Q: What does optB88-vdW//rev-vdW-DF2 give for SiH adsorbed on Ir(111) (slab cell with a surface area of 1.03 nm²)?
A: The adlayer formation energy per adsorbate at 12.6/nm², with gaseous SiH4 and H2 as reference states is -1.18 eV and the adlayer formation energy per adsorbate at 15.5/nm², with gaseous SiH4 and H2 as reference states is -0.60 eV.